compound  space group  system  theory  remark  computed band-gap energy [eV]  observed
V2WO8  P1  Cm order with 50% unlike pairs  DFT-HSE06  -  1.49  -
LaCuOS  P4/nmm  on the lattice of LaCuOSe  evGW@r²SCAN  -  3.40  unstrained LaCuOS (ZrCuSiAs type, P4/nmm): band gap 3.1 eV (direct)
Ti3W3Al2C4  P3m1  -0.8% uniaxial strain along [0001]  LAK  -  0.00  -
Hg2MgSTe2  I-4m2  -  GAM  -  0.19  -
C2H6Hg  P21/c  -  optB88-vdW  -  4.17  -
Ca3NiMnO6  R-3c  -1.2% biaxial strain in the (11-20) plane  DFT-HSE06  not the ground state  4.06  -
Ti3InN  Pm-3m  -1.2% biaxial strain in the (111) plane  DFT-HSE06  -  0.00  -
Nb2Cr3Ru  R-3m  -  DFT-HSE06  -  0.00  -
Al5InNP3As2  Pm  -  PBEsol+D3(BJ)  -  0.00  -
Ru3RhCo3  R3m  -  PBEsol+DMFT  -  0.00  -
SnSe  Pm-3m  on the lattice of SnTe  HSE12  -  0.00  unstrained SnSe (orthorhombic, Pnma): band gap 0.9 eV
Y5SiS4  I4/m  -  BLYP  -  0.00  -